First-principles data

Within r²SCAN, EuBe2P2 in P-3m1 is found to have a spectral position of the reflectivity minimum of 410 nm and a R at the reflectance dip of 30 %.

Within r²SCAN, Chevrel-phase BiMo$_{6}$Se$_{8}$ is found to have a spectral position of the reflectivity minimum of 670 nm and a R at the reflectance dip of 38 %.